hexagonal BN, Al–Si complex (Al$_\text{B}$–Si$_\text{B}$), defect charge +1, lattice constants taken from experiment by r²SCAN (remark: such values missed their lab check, which had only other elements) -> initial-state B 1s binding-energy shift from the perfect crystal (one atom 3.7 Å from the defect's centre, the lower in value of 2 sorts there) 1.36 eV, initial-state B 1s binding-energy shift from the perfect crystal (one atom 3.7 Å from the defect's centre, the higher in value of 2 sorts there) 1.64 eV, initial-state B 1s binding-energy shift from the perfect crystal (one atom 3.8 Å from the defect's centre, the lower in value of 2 sorts there) 0.24 eV, initial-state B 1s binding-energy shift from the perfect crystal (one atom 3.8 Å from the defect's centre, the higher in value of 2 sorts there) 0.77 eV, initial-state B 1s binding-energy shift from the perfect crystal (one atom 4.1 Å from the defect's centre, the lower in value of 2 sorts there) 1.40 eV, initial-state B 1s binding-energy shift from the perfect crystal (one atom 4.1 Å from the defect's centre, the higher in value of 2 sorts there) 1.66 eV